First-principles data

1. cubic zirconium aluminum carbide Zr3AlC in Pm-3m: HSE06 computed bandgap energy 0.00 eV
2. cubic Rb3OI in Pm-3m: HISS+SOC electron band mass 0.34 m₀
3. orthorhombic indium gallium aluminum nitride InGaAlN3 in Pmm2: PET-OMat-S (machine-learned potential) (remark: without LO-TO splitting) highest phonon wavenumber at q = 0 (without LO–TO splitting) 707 cm-1
4. rock-salt AlN, (001) in-plane biaxial strain of +2.4%: r²SCAN min. optical phonon freq. at Γ (imag. as negative) 369.4 cm-1, lattice thermal conductivity (κxx + κyy + κzz)/3 at 300 K 56.91 W/(m·K), κph(300 K) perpendicular to the c axis 52.12 W/(m·K), κL,c(300 K) 66.48 W/(m·K), Tr(κL)/3 at 300 K with zero isotopic mass variance 56.94 W/(m·K); vs experimental value: unstrained AlN (P63mc): thermal conductivity 170 W/(m K) (manufacturer's data); unstrained AlN (hexagonal, P63mc): thermal conductivity 285 W/(m K)
5. C4F12P2 in P-1: r2SCAN+D3(BJ) ΔHf -1.53 eV per atom
6. trigonal indium gallium nitride In2GaN3 in P-3m1: PET-OMAD-S (machine-learned potential) bulk modulus 181 GPa
7. trigonal rubidium silicide RbSi in P3m1: r2SCAN+D3(BJ) ΔHf 0.08 eV per atom
8. 2H delafossite AlAuO2: PBEsol computed bandgap energy 0.70 eV
9. trigonal PbSrTeO6 in P312, shear strain of +4.5% between the [0001] and [11-20] directions: HSE06 computed lowest direct band-gap energy E_dir 3.438 eV
10. rhombohedral TiVCN in R3m, P = 7.5 GPa: r2SCAN+SOC DOS near EF (about ±0.2 eV) 0.398 states/eV per atom
11. orthorhombic zirconium vanadium nitride Zr2VN3 in Immm: AM05 DOS near EF (about ±0.2 eV) 0.544 states/eV per atom, spin polarisation in the vicinity of the Fermi level 29.70 %, maximum spin magnetic moment on a single atom 1.243 μ_B
12. orthorhombic potassium indium oxide KInO2 in Pna2_1: MACE-MPA-0+D3(BJ) (machine-learned potential) (remark: without LO-TO splitting) highest phonon wavenumber at q = 0 (without LO–TO splitting) 615 cm-1